Computed values

Calculations on IrPt5 (space group P4/mmm) with r2SCAN yield a near-Fermi-level density of states (DOS, window half-width ≈ 0.4 eV) of 1.371 states/eV per atom and a highest zone-center phonon frequency of the computed cell of 190.0 cm⁻¹.

Calculations on fluorite-type NiSi2 with LDA (VWN) yield a near-Fermi-level density of states (DOS, window half-width ≈ 0.4 eV) of 0.273 states/eV per atom.

With r2SCAN, we obtain for Ca2Mg2Ag3AuZn2 (space group C2, monoclinic) a near-Fermi-level density of states (DOS, window half-width ≈ 0.4 eV) of 0.433 states/eV per atom, a highest zone-center phonon frequency of the computed cell of 242.2 cm⁻¹ and a mixing energy relative to CaMgAu2Zn and CaMgAg2Zn in the I-4m2 structure of -1.812 meV/atom.

With r2SCAN+SOC, we obtain for ordered AgCuAl2.5In1.5 (space group Fmm2, orthorhombic) a near-Fermi-level density of states (DOS, window half-width ≈ 0.4 eV) of 0.287 states/eV per atom and a mixing energy relative to AgCuIn4 and AgCuAl4 in the P4/mmm structure of 56.93 meV/atom.